First-principles data

HSE06 hybrid DFT predicts that monoclinic Mn$_{2}$VO$_{5}$ (C2/c, #15) has a calculated E$_{gap}$ of 1.92 eV.